DFT results

formula & system & theory & remark & σ[ε$_{vert}$(0→+1) − E$_{VBM}$] over sites [eV] & σ[ε$_{vert}$(0→-1) − E$_{VBM}$] over sites [eV] \\
\hline
a-Al$_{40}$O$_{60}$ & chromium substitutional on aluminum (Cr$_{Al}$) & hybrid DFT (HSE06) & this method missed its lab check; a learned potential made the glass; often inside a band & 0.18 & 0.41 \\